Calculated properties

| Formula | Symmetry | Method | Result |
|---|---|---|---|
| Ta3FeRu4 | Pmmm | DFT (r2SCAN) | nearest-neighbour Ta–Ru distance 2.59 Å; nearest-neighbour Fe–Ru distance 2.70 Å |
| Sc4Co3Rh | Pmmm | DFT (r2SCAN) | nearest-neighbour Sc–Co distance 2.71 Å; nearest-neighbour Sc–Rh distance 2.74 Å |
| V3Mo2 | R-3m | DFT (r2SCAN) | nearest-neighbour V–Mo distance 2.59 Å |
| Sc6NiRh5 | Immm | DFT (r2SCAN) | nearest-neighbour Sc–Ni distance 2.76 Å; nearest-neighbour Sc–Rh distance 2.76 Å |
| Rb8ZrMo6O24 | C2/m | DFT (r2SCAN) | nearest-neighbour Mo–O distance 1.74 Å; nearest-neighbour Zr–O distance 2.09 Å; nearest-neighbour Rb–O distance 2.75 Å |
| Cr2CoNi3 | P2/c | DFT (r2SCAN) | nearest-neighbour Cr–Co distance 2.47 Å; nearest-neighbour Cr–Ni distance 2.47 Å; shortest Ni–Ni bond length 2.48 Å |
| HfNbSb | Pnma | DFT (r2SCAN) | nearest-neighbour Nb–Sb distance 2.77 Å; nearest-neighbour Hf–Sb distance 2.91 Å |
| La9In3N2 | P-3m1 | DFT (r2SCAN) | nearest-neighbour La–N distance 2.46 Å; nearest-neighbour La–In distance 3.63 Å |
| C7H5CuN5O3 | P-1 | r2SCAN+rVV10 | nearest-neighbour O–H distance 0.98 Å; nearest-neighbour C–H distance 1.08 Å; nearest-neighbour C–N distance 1.17 Å; nearest-neighbour C–O distance 1.23 Å; nearest-neighbour Cu–N distance 1.94 Å |
| BiVS2 | P-1 | DFT (r2SCAN) | nearest-neighbour V–S distance 2.39 Å; nearest-neighbour Bi–S distance 2.77 Å |
| Li5Au2Tl | I4/mmm | DFT (r2SCAN) | nearest-neighbour Li–Au distance 2.65 Å; shortest Li–Li bond length 2.97 Å; nearest-neighbour Li–Tl distance 2.97 Å |
| LuFeC2 | Amm2 | DFT (r2SCAN) | shortest C–C bond length 1.41 Å; nearest-neighbour Fe–C distance 1.92 Å; nearest-neighbour Lu–C distance 2.55 Å |